{"compound": "non-crystalline In–Ga–Zn oxide with [In]:[Ga]:[Zn] = 2:1:1", "system": "O atom (bonded to 2 In, 1 Ga and 1 Zn; 2.78 Å from the defect) at an O vacancy holding one H (charge -1; as H on metal; the missing O was bonded to 1 In, 1 Ga and 1 Zn; nearest metals In at 2.2 Å, In at 2.6 Å, Ga at 3.3 Å, Zn at 3.6 Å and Ga at 3.8 Å)", "method": "r²SCAN", "remark": "not checked against measurements; a learned potential made the glass; it may ionize in a larger cell; metals trap two of the electrons, and in HSE06 such forms are almost never as stable as charge +1; includes a lasting rearrangement of the glass; without the cell's charged background, about 0.2 eV higher per unit of positive charge; with the core hole its sign may differ", "initial-state oxygen 1s core-electron binding energy minus its mean value in the film without defects [eV]": -0.17, "initial-state contribution to the O 1s binding energy shift, referenced to the same atom with no defect present [eV]": 0.11}
{"compound": "amorphous InGaZnO4", "system": "O atom (bonded to 1 Ga and 3 Zn; to 1 Ga and 2 Zn without the defect; 3.44 Å from the defect) at interstitial H (charge -1; as a hydroxyl; nearest metals Zn at 2.4 Å, Zn at 2.5 Å, Zn at 2.6 Å, In at 2.6 Å and Ga at 2.8 Å)", "method": "r²SCAN", "remark": "not checked against measurements; a learned potential made the glass; it may ionize in a larger cell; metals trap two of the electrons, and in HSE06 such forms are almost never as stable as charge +1; without the cell's charged background, about 0.2 eV higher per unit of positive charge; with the core hole its sign may differ", "initial-state oxygen 1s core-electron binding energy minus its mean value in the film without defects [eV]": -0.05, "initial-state contribution to the O 1s binding energy shift, referenced to the same atom with no defect present [eV]": -0.42}
{"compound": "amorphous oxide of Ga and Zn in the atomic ratio 2:1", "system": "O atom (bonded to 1 Ga and 3 Zn; 3.73 Å from the defect) at interstitial H (charge +1; as a hydroxyl; nearest metals Ga at 2.4 Å, Zn at 2.5 Å, Zn at 2.5 Å, Ga at 2.7 Å and Ga at 2.8 Å)", "method": "r²SCAN", "remark": "not checked against measurements; a learned potential made the glass; without the cell's charged background, about 0.2 eV higher per unit of positive charge; with the core hole its sign may differ", "initial-state oxygen 1s core-electron binding energy minus its mean value in the film without defects [eV]": 0.07, "initial-state contribution to the O 1s binding energy shift, referenced to the same atom with no defect present [eV]": 0.10}
{"compound": "non-crystalline In–Ga–Zn oxide with [In]:[Ga]:[Zn] = 1:1:4", "system": "O atom (bonded to 2 In and 2 Zn; 3.49 Å from the defect) at an O vacancy holding one H (charge -1; as H on metal; the missing O was bonded to 1 Ga and 2 Zn; nearest metals Zn at 1.6 Å, Zn at 1.7 Å, Zn at 2.1 Å, Zn at 2.2 Å and Zn at 3.3 Å)", "method": "r²SCAN", "remark": "not checked against measurements; a learned potential made the glass; it may ionize in a larger cell; metals trap two of the electrons, and in HSE06 such forms are almost never as stable as charge +1; includes a lasting rearrangement of the glass; without the cell's charged background, about 0.2 eV higher per unit of positive charge; with the core hole its sign may differ", "initial-state oxygen 1s core-electron binding energy minus its mean value in the film without defects [eV]": -0.42, "initial-state contribution to the O 1s binding energy shift, referenced to the same atom with no defect present [eV]": -0.04}
{"compound": "amorphous In-Ga-Zn oxide (In:Ga:Zn = 4:1:1)", "system": "O atom (bonded to 2 In, 1 Ga and 1 Zn; 3.50 Å from the defect) at interstitial H (charge -1; as a hydroxyl; nearest metals In at 2.3 Å, Zn at 2.4 Å, In at 2.6 Å, In at 2.7 Å and In at 3.4 Å)", "method": "r²SCAN", "remark": "not checked against measurements; a learned potential made the glass; it may ionize in a larger cell; metals trap two of the electrons, and in HSE06 such forms are almost never as stable as charge +1; includes a lasting rearrangement of the glass; without the cell's charged background, about 0.2 eV higher per unit of positive charge; with the core hole its sign may differ", "initial-state oxygen 1s core-electron binding energy minus its mean value in the film without defects [eV]": -0.22, "initial-state contribution to the O 1s binding energy shift, referenced to the same atom with no defect present [eV]": -0.35}
{"compound": "non-crystalline In–Ga–Zn oxide with [In]:[Ga]:[Zn] = 3:2:1", "system": "O atom (bonded to 2 In and 1 Ga; 3.95 Å from the defect) at interstitial H (charge -1; as H on metal; nearest metals Zn at 1.8 Å, In at 1.9 Å, Ga at 2.9 Å, Zn at 3.1 Å and In at 3.1 Å)", "method": "r²SCAN", "remark": "not checked against measurements; a learned potential made the glass; usually not the lowest form at this charge; without the cell's charged background, about 0.2 eV higher per unit of positive charge; with the core hole its sign may differ", "initial-state oxygen 1s core-electron binding energy minus its mean value in the film without defects [eV]": -0.14, "initial-state contribution to the O 1s binding energy shift, referenced to the same atom with no defect present [eV]": -0.07}
{"compound": "amorphous In-Ga-Zn oxide (In:Ga:Zn = 1:3:6)", "system": "O atom (bonded to 1 In and 3 Zn; 3.40 Å from the defect) at interstitial H (charge -1; as a hydroxyl; nearest metals Zn at 2.5 Å, Zn at 2.6 Å, In at 2.7 Å, Ga at 3.0 Å and Zn at 3.0 Å)", "method": "r²SCAN", "remark": "not checked against measurements; a learned potential made the glass; it may ionize in a larger cell; metals trap two of the electrons, and in HSE06 such forms are almost never as stable as charge +1; includes a lasting rearrangement of the glass; without the cell's charged background, about 0.2 eV higher per unit of positive charge; with the core hole its sign may differ", "initial-state oxygen 1s core-electron binding energy minus its mean value in the film without defects [eV]": -0.47, "initial-state contribution to the O 1s binding energy shift, referenced to the same atom with no defect present [eV]": -0.51}
{"compound": "amorphous In-Ga-Zn oxide (In:Ga:Zn = 5:1:6)", "system": "O atom (bonded to 3 In and 1 Ga; 3.44 Å from the defect) at interstitial H (charge +1; as a hydroxyl; nearest metals Zn at 2.2 Å, Zn at 2.3 Å, Zn at 2.4 Å, In at 2.8 Å and In at 2.9 Å)", "method": "r²SCAN", "remark": "not checked against measurements; a learned potential made the glass; without the cell's charged background, about 0.2 eV higher per unit of positive charge; with the core hole its sign may differ", "initial-state oxygen 1s core-electron binding energy minus its mean value in the film without defects [eV]": 0.57, "initial-state contribution to the O 1s binding energy shift, referenced to the same atom with no defect present [eV]": -0.05}